Computed values

formula	system	theory	remark	energy of the interstitial O above the most stable state of O there [eV]
O diffusion along the coincidence interface of Ir(111) with N-terminated wurtzite AlN(000-1)	4:3 coincidence cell, rotation angle 30°, AlN strained by 1% and 1%	GGA-PBEsol	the same calculation in r2SCAN missed its lab check; an idealized interface; metastable, as the host can rebuild around the defect	0.00
O atom migration along the coincidence-matched Ir(111)/TiN(111) heterointerface with N-terminated TiN	16:13 coincidence cell, rotation angle 13.9°, TiN strained by 0.8% and 0.8%	r²SCAN	this method missed its lab check; an idealized interface; metastable, as the host can rebuild around the defect; some host atoms leave their sites in the lowest form	0.00